r²SCAN run on CrMnSi4 (space group #22) finished: largest atomic moment = 1.04 μB, magnetisation = 0.00 T, size of the spin polarisation at Fermi level = 0.00 %, lead of parallel spins over the best other order = -30 meV per magnetic atom